Calculated properties

Si dangling bond with two Si and one O back bonds near the Si(001)/SiO2 interface, 1.2 Å into the Si from interface 1, total charge 0, reaction: Si• + NH3 → Si-NH2 + H by r2SCAN+rVV10 + transition-state theory with a kT/h prefactor (remark: one path at one site in one model; the bonds that change differ from those named; the released atom ends up bonded, not free; only one step of a longer route, starting from an intermediate; the products have a lower arrangement; not checked against measurements) -> log10 k_−1 (k_−1 in s⁻¹, reverse step, ZPE-corrected) at 125 °C 9.1, log10 k_−1 (k_−1 in s⁻¹, reverse step, ZPE-corrected) at 400 °C 10.9
silicon dangling bond with three oxygen back bonds near the interface between SiO2 and the polar surfaces of 4H-SiC, 4.6 Å into the amorphous SiO2 from interface 1, the Si face, (0001), of 4H-SiC against SiO2, total charge 0, reaction: Si-H + H2S → Si-SH + H2 by r2SCAN+rVV10 + transition-state theory with a kT/h prefactor (remark: one path at one site in one model; an end point may not be fully relaxed; the path dips below its end; the products have a lower arrangement; not checked against measurements) -> log10 k_−1 (k_−1 in s⁻¹, reverse step, ZPE-corrected) at 125 °C -15.6, log10 k_−1 (k_−1 in s⁻¹, reverse step, ZPE-corrected) at 400 °C -3.7
oxygen vacancy close to the Ge(001)–GeO2 interface in structural model 2, 1.5 Å into the Ge from interface 1, total charge 0, reaction: Ge-Ge + H2O → Ge-OH + H-Ge by r2SCAN + transition-state theory with a kT/h prefactor (remark: one path at one site in one model; the products have a lower arrangement; not checked against measurements) -> log10 k_−1 (k_−1 in s⁻¹, reverse step, ZPE-corrected) at 125 °C 5.8, log10 k_−1 (k_−1 in s⁻¹, reverse step, ZPE-corrected) at 400 °C 8.9
O vacancy near the amorphous SiO2/β-Ga2O3(-201) interface, 1.7 Å into the β-Ga2O3 from interface 1, total charge +2, reaction: H in the O vacancy + H on a nearby anion → the vacancy + H2 by HSE06 + transition-state theory with a kT/h prefactor (remark: one path at one site in one model; not checked against measurements) -> log10 k_−1 (k_−1 in s⁻¹, reverse step, ZPE-corrected) at 125 °C 5.5, log10 k_−1 (k_−1 in s⁻¹, reverse step, ZPE-corrected) at 400 °C 8.8
O vacancy near the interface of amorphous SiO2 on rutile SnO2(101), 1.9 Å into the rutile SnO2 from interface 1, total charge 0, reaction: the O vacancy + H2 → 2 H on its cations by r2SCAN+rVV10 + transition-state theory with a kT/h prefactor (remark: one path at one site in one model; the H2 is bound to the site; not checked against measurements) -> log10 k_−1 (k_−1 in s⁻¹, reverse step, ZPE-corrected) at 125 °C -5.8, log10 k_−1 (k_−1 in s⁻¹, reverse step, ZPE-corrected) at 400 °C 2.1
SiO2 on Si0.5Ge0.5(001) with the in-plane lattice parameter of the Si0.5Ge0.5 fixed to that of Si, Si dangling bond (backed by two Si and one Ge, a centre of the Pb family) near the interface, 0.9 Å into the Si0.5Ge0.5 from interface 1, total charge -1, reaction: Si-H + H in a bond of the channel → bare Si + H2 by HISS + transition-state theory with a kT/h prefactor (remark: one path at one site in one model; the bonds that change differ from those named; the products have a lower arrangement; the same calculation in HSE06 missed its lab check) -> log10 k_−1 (k_−1 in s⁻¹, reverse step, ZPE-corrected) at 125 °C 2.6, log10 k_−1 (k_−1 in s⁻¹, reverse step, ZPE-corrected) at 400 °C 7.0
Si₂Ge≡Si• defect at a HfO2/SiO2 dielectric on Si0.5Ge0.5(001) pseudomorphic to Si, 0.5 Å into the Si0.5Ge0.5 from interface 1, the upper (001) face of Si0.5Ge0.5 against SiO2, total charge +1, reaction: Si-H → bare Si + H in a nearby bond by r2SCAN + transition-state theory with a kT/h prefactor (remark: one path at one site in one model; the products have a lower arrangement; a carrier stays in the bands, so the reacting atoms have another charge; the same calculation in HSE06 missed its lab check) -> log10 k_−1 (k_−1 in s⁻¹, reverse step, ZPE-corrected) at 125 °C 6.0, log10 k_−1 (k_−1 in s⁻¹, reverse step, ZPE-corrected) at 400 °C 9.0
a Ga dangling bond (backed by three As) near the interface of HfO2 on GaAs(110), 1.0 Å into the GaAs from interface 2, the lower (110) face of GaAs against HfO2, total charge 0, reaction: Ga• + NH3 → Ga-NH2 + H by HSE06 + transition-state theory with a kT/h prefactor (remark: one path at one site in one model; the released atom ends up bonded, not free; not checked against measurements) -> log10 k_−1 (k_−1 in s⁻¹, reverse step, ZPE-corrected) at 125 °C 1.2, log10 k_−1 (k_−1 in s⁻¹, reverse step, ZPE-corrected) at 400 °C 6.2
near-interface oxygen vacancy in a-Al2O3/a-SiO2, 6.1 Å into the amorphous SiO2 from interface 1, total charge 0, reaction: among the atoms of Si-Si + HF, a step that breaks F-H and forms Si-H and Si-F by HISS + transition-state theory with a kT/h prefactor (remark: one path at one site in one model; a more direct path may be much lower; may include a change elsewhere in the stack; not checked against measurements) -> log10 k_−1 (k_−1 in s⁻¹, reverse step, ZPE-corrected) at 125 °C -44.1, log10 k_−1 (k_−1 in s⁻¹, reverse step, ZPE-corrected) at 400 °C -20.6
near-interface oxygen vacancy in a-HfO2/a-InGaZn4O7, 5.4 Å into the amorphous HfO2 from interface 1, total charge +2, reaction: H in the O vacancy + H on a nearby anion → the vacancy + H2 by HSE06 + transition-state theory with a kT/h prefactor (remark: one path at one site in one model; the vacancy has moved by the end; not checked against measurements) -> log10 k_−1 (k_−1 in s⁻¹, reverse step, ZPE-corrected) at 125 °C 9.5, log10 k_−1 (k_−1 in s⁻¹, reverse step, ZPE-corrected) at 400 °C 11.1
regular Si-Si bond near the interface of SiO2 on relaxed Si0.25Ge0.75(001), 0.7 Å into the Si0.25Ge0.75 from interface 2, total charge 0, reaction: Si-Si + NH3 → Si-NH2 + H-Si by HSE06 + transition-state theory with a kT/h prefactor (remark: one path at one site in one model; an end point may not be fully relaxed; more than one step, with one saddle converged; not checked against measurements) -> log10 k_−1 (k_−1 in s⁻¹, reverse step, ZPE-corrected) at 125 °C -13.3, log10 k_−1 (k_−1 in s⁻¹, reverse step, ZPE-corrected) at 400 °C -2.4
regular In-O bond in the near-interface region of Al2O3 on the cation-terminated (001) surface of In0.5Ga0.5As, 0.5 Å into the amorphous Al2O3 from interface 1, the upper cation-terminated (001) face of In0.5Ga0.5As against Al2O3, total charge 0, reaction: In-O + H2O → In-OH + H-O by r2SCAN + transition-state theory with a kT/h prefactor (remark: one path at one site in one model; the products have a lower arrangement; not checked against measurements) -> log10 k_−1 (k_−1 in s⁻¹, reverse step, ZPE-corrected) at 125 °C 4.3, log10 k_−1 (k_−1 in s⁻¹, reverse step, ZPE-corrected) at 400 °C 8.0
an N dangling bond (backed by two Si) near the interface of Si3N4 on Si(001), 1.6 Å into the amorphous Si3N4 from interface 2, total charge -1, reaction: N-H → bare N + H in a nearby bond by HISS + transition-state theory with a kT/h prefactor (remark: one path at one site in one model; the bonds that change differ from those named; the products have a lower arrangement; not checked against measurements) -> log10 k_−1 (k_−1 in s⁻¹, reverse step, ZPE-corrected) at 125 °C 8.4, log10 k_−1 (k_−1 in s⁻¹, reverse step, ZPE-corrected) at 400 °C 10.5
vacant O site near the interface of orthorhombic-phase Hf0.5Zr0.5O2(100) on amorphous Al2O3, 0.1 Å into the orthorhombic Hf0.5Zr0.5O2 from interface 2, total charge +1, reaction: H in the O vacancy → the vacancy + H on a nearby anion by HISS + transition-state theory with a kT/h prefactor (remark: one path at one site in one model; the products have a lower arrangement; not checked against measurements) -> log10 k_−1 (k_−1 in s⁻¹, reverse step, ZPE-corrected) at 125 °C 6.1, log10 k_−1 (k_−1 in s⁻¹, reverse step, ZPE-corrected) at 400 °C 9.1
Si dangling bond with two Si and one O back bonds near the Si(001)/HfO2 interface, 0.4 Å into the Si from interface 1, the upper (001) face of Si against HfO2, total charge 0, reaction: Si• + NH3 → Si-NH2 + H by HSE06 + transition-state theory with a kT/h prefactor (remark: one path at one site in one model; the bonds that change differ from those named; the released atom ends up bonded, not free; the products have a lower arrangement; not checked against measurements) -> log10 k_−1 (k_−1 in s⁻¹, reverse step, ZPE-corrected) at 125 °C 8.3, log10 k_−1 (k_−1 in s⁻¹, reverse step, ZPE-corrected) at 400 °C 10.4